Stillinger-Weber (force field) run on CdZnTe2 (space group R3m) finished: mean atomic volume = 31.0 Å^3/atom
rev-vdW-DF2 run on YAlN2 (space group R-3m) finished: mean atomic volume = 11.6 Å^3/atom
PET-OMat-S (machine-learned potential) run on Na6CTe (space group P-6m2) finished: mean atomic volume = 26.0 Å^3/atom
DFT (PBE) run on W2TiRuO8 (space group P2/m), +1% biaxial strain in the (001) plane finished: mean atomic volume = 11.2 Å^3/atom
SevenNet-0+D3(BJ) (machine-learned potential) run on BiSb3Te6 (space group R3m) finished: mean atomic volume = 31.9 Å^3/atom
PET-OMAD-S (machine-learned potential) run on Ti3Pt3Ge2Si (space group I-4m2) finished: mean atomic volume = 17.0 Å^3/atom
PET-OMat-S (machine-learned potential) run on rock-salt SrTe (space group Fm-3m) finished: mean atomic volume = 38.0 Å^3/atom
PET-OMat-S (machine-learned potential) run on FeNiSbI (space group P3m1) (remark: doubtful: it relaxed to a cell whose proportions differ from the given one's by over 8%) finished: mean atomic volume = 20.3 Å^3/atom
PET-OMAD-S (machine-learned potential) run on Pt3PdSi4 (space group Pm) finished: mean atomic volume = 14.8 Å^3/atom
DFT (PBE) run on Zn2As3I (space group C2/c) finished: mean atomic volume = 24.3 Å^3/atom
DFT (PBEsol) run on Zr2TiN3 (space group P-3m1), -1.5% biaxial strain in the (0001) plane finished: mean atomic volume = 10.8 Å^3/atom
PET-OMat-S (machine-learned potential) run on Zn6S5Se (space group P3m1), -0.75% biaxial strain in the (0001) plane finished: mean atomic volume = 20.5 Å^3/atom
SevenNet-l3i5 (machine-learned potential) run on AuAg2NiIn (space group R3m) finished: mean atomic volume = 17.7 Å^3/atom
DFT (PBEsol) run on In3GaAl2Sb6 (space group P3m1), -0.5% biaxial strain in the (11-20) plane finished: mean atomic volume = 31.4 Å^3/atom
DFT (PBE) run on Si3GeO8 (space group C2/m) finished: mean atomic volume = 8.4 Å^3/atom
PBE+U run on Ni2Ga2O5 (space group P63/mmc) finished: mean atomic volume = 11.1 Å^3/atom